{"formula": "Mo1 Se1 Te1", "sg": "Imm2", "case": "Imm2 configuration, 65% heteroatomic pairs", "xc": "BLYP", "remark": "doubtful: it includes the strain energy of another functional's geometry", "formation energy per atom [eV atom⁻¹]": -0.36}
{"formula": "Ge3 S4 Sn1", "sg": "Pm", "case": "under uniaxial strain of -0.5% in the [100] direction", "xc": "PET-OMAD-S (machine-learned potential)", "energy relative to the unstrained structure [meV atom⁻¹]": 0.058, "tension-positive uniaxial stress [GPa]": -0.172}
{"formula": "PtPdNiSi", "sg": "Pmc21", "xc": "GGA-PBE", "remark": "doubtful: it includes the strain energy of another functional's geometry", "formation energy per atom [eV atom⁻¹]": -0.33}
{"formula": "AlVTe4", "sg": "I-4", "xc": "GGA-PBEsol", "lowest optical phonon frequency at Γ (imaginary shown as negative) [cm⁻¹]": 39.81}